According to r2SCAN meta-GGA, LiUO3 (space group R-3c) has an arithmetic mean of the Voigt and Reuss shear moduli of 60.19 GPa, a VRH Young's modulus of 156.6 GPa, an elastic stiffness constant C$_{11}$ of 210.4 GPa, an elastic stiffness constant C$_{12}$ of 91.84 GPa, an elastic stiffness constant C$_{13}$ of 97.77 GPa and an elastic stiffness constant C$_{33}$ of 185.0 GPa. At the Stillinger-Weber (force field) level, HgZn2Cd2STe4 (space group P1) (P1 order with 56% unlike pairs) shows an arithmetic mean of the Voigt and Reuss shear moduli of 21.91 GPa, a VRH Young's modulus of 57.85 GPa, a highest phonon frequency at q = 0 for the cell used in the calculation of 411.9 cm^-1, a relative energy E$_{rel}$ (reference: C2 ordering) of 2.599 meV per atom, a Poisson's ratio (Hill) of 0.320 and a v$_L$ (polycrystal) of 3.660 km s⁻¹. At the PET-OMAD-S (machine-learned potential) level, TiCu$_2$S$_3$ (space group Cc, monoclinic) shows an arithmetic mean of the Voigt and Reuss shear moduli of 14.61 GPa, a VRH Young's modulus of 41.34 GPa, a Poisson's ratio (Hill) of 0.415, a v$_L$ (polycrystal) of 4.893 km s⁻¹, an isotropic aggregate V$_S$ of 1.869 km s⁻¹ and a Debye temperature Θ$_D$ from the average sound velocity of 241.1 K. According to MACE-MPA-0 (machine-learned potential), Al$_2$Mn$_6$O (space group P$\bar{3}$m1, trigonal) has an arithmetic mean of the Voigt and Reuss shear moduli of 26.36 GPa, a VRH Young's modulus of 69.57 GPa, an elastic stiffness constant C$_{11}$ of 103.6 GPa, an elastic stiffness constant C$_{12}$ of 54.74 GPa, an elastic stiffness constant C$_{13}$ of 46.26 GPa and an elastic stiffness constant C$_{33}$ of 82.53 GPa. At the GAM level, Ge3Si3N8 (space group P-6) shows an arithmetic mean of the Voigt and Reuss shear moduli of 108.0 GPa, a VRH Young's modulus of 274.0 GPa, an elastic stiffness constant C$_{11}$ of 344.5 GPa, an elastic stiffness constant C$_{12}$ of 153.4 GPa and an elastic stiffness constant C$_{13}$ of 79.71 GPa. According to PET-MAD-S 1.6 (machine-learned potential), LaRhIn4Si2 (space group P4/mmm) has an arithmetic mean of the Voigt and Reuss shear moduli of 28.29 GPa, a VRH Young's modulus of 76.21 GPa, an elastic stiffness constant C$_{11}$ of 119.2 GPa, an elastic stiffness constant C$_{12}$ of 67.68 GPa, an elastic stiffness constant C$_{13}$ of 68.02 GPa and an elastic stiffness constant C$_{33}$ of 102.5 GPa. At the r2SCAN meta-GGA level, HfBi$_2$CaO$_6$ (space group R3, rhombohedral) shows an arithmetic mean of the Voigt and Reuss shear moduli of 24.16 GPa, a VRH Young's modulus of 66.03 GPa, an elastic stiffness constant C$_{11}$ of 151.0 GPa, an elastic stiffness constant C$_{12}$ of 108.2 GPa and an elastic stiffness constant C$_{13}$ of 41.11 GPa. According to MACE-MPA-0+D3(BJ) (machine-learned potential), ordered Hf$_{0.5}$Ti$_{0.5}$NiSi (space group R3m, rhombohedral) has an arithmetic mean of the Voigt and Reuss shear moduli of 78.53 GPa, a VRH Young's modulus of 204.0 GPa, an elastic stiffness constant C$_{11}$ of 278.1 GPa, an elastic stiffness constant C$_{12}$ of 116.5 GPa, an elastic stiffness constant C$_{13}$ of 112.5 GPa and an elastic stiffness constant C$_{33}$ of 279.4 GPa. At the SevenNet-l3i5 (machine-learned potential) level, Pd$_5$Mo (space group P$\bar{6}$2m, hexagonal) shows an arithmetic mean of the Voigt and Reuss shear moduli of 45.08 GPa, a VRH Young's modulus of 124.5 GPa, an elastic stiffness constant C$_{11}$ of 235.3 GPa, an elastic stiffness constant C$_{12}$ of 152.1 GPa, an elastic stiffness constant C$_{13}$ of 132.0 GPa and an elastic stiffness constant C$_{33}$ of 266.9 GPa. According to EAM (force field), Cu$_3$Pt$_4$Co (space group P3m1, trigonal) has an arithmetic mean of the Voigt and Reuss shear moduli of 50.98 GPa, a VRH Young's modulus of 140.2 GPa, an elastic stiffness constant C$_{11}$ of 275.4 GPa, an elastic stiffness constant C$_{12}$ of 181.3 GPa, an elastic stiffness constant C$_{13}$ of 130.1 GPa and an elastic stiffness constant C$_{33}$ of 255.3 GPa. At the SevenNet-0 (machine-learned potential) level, PuLi$_3$O$_4$ (space group I4/mmm, tetragonal) shows an arithmetic mean of the Voigt and Reuss shear moduli of 63.50 GPa, a VRH Young's modulus of 157.1 GPa, an elastic stiffness constant C$_{11}$ of 236.9 GPa, an elastic stiffness constant C$_{12}$ of 30.08 GPa, an elastic stiffness constant C$_{13}$ of 52.23 GPa and an elastic stiffness constant C$_{33}$ of 160.6 GPa. According to DFT (PBEsol), TlAg$_2$CsSe$_2$ (space group P$\bar{3}$m1, trigonal) has an arithmetic mean of the Voigt and Reuss shear moduli of 16.19 GPa, a VRH Young's modulus of 42.38 GPa, an elastic stiffness constant C$_{11}$ of 76.13 GPa, an elastic stiffness constant C$_{12}$ of 42.00 GPa, an elastic stiffness constant C$_{13}$ of 21.84 GPa and an elastic stiffness constant C$_{33}$ of 39.10 GPa.